{"formula": "WOCl4 + 4/3 NH3 → W + 2/3 N2 + 1/2 O2 + 4 HCl (W solid, all other species in the gas phase)", "xc": "rev-vdW-DF2", "remark": "this method missed its lab check, putting depositions too far uphill", "ΔE_elec of reaction [eV]": 4.88, "free energy of reaction, ΔG_r, at 200 °C and a partial pressure of 1 bar for each gas [eV]": 2.66, "free energy of reaction, ΔG_r, at 300 °C and a partial pressure of 1 bar for each gas [eV]": 2.29, "free energy of reaction, ΔG_r, at 400 °C and a partial pressure of 1 bar for each gas [eV]": 1.91}
{"formula": "deposition of Mo5Si3(s) from 5 Mo(C6H6)2(g) and 3 SiH4(g) with release of 10 C6H6(g) and 6 H2(g)", "xc": "optB88-vdW//rev-vdW-DF2", "remark": "this method missed its lab check, putting depositions too far uphill", "ΔE_elec of reaction [eV]": -10.87, "free energy of reaction, ΔG_r, at 200 °C and a partial pressure of 1 bar for each gas [eV]": -16.25, "free energy of reaction, ΔG_r, at 300 °C and a partial pressure of 1 bar for each gas [eV]": -17.34, "free energy of reaction, ΔG_r, at 400 °C and a partial pressure of 1 bar for each gas [eV]": -18.43}